Computed values

According to r2SCAN+rVV10, the half-Heusler TiRhSb(110) surface has an E_vac − E_VBM of 4.40 eV. At the DD-r2SCANH with spin-orbit coupling level, Mg3HgS4 (space group P-43m) shows a theoretical energy gap of 3.66 eV.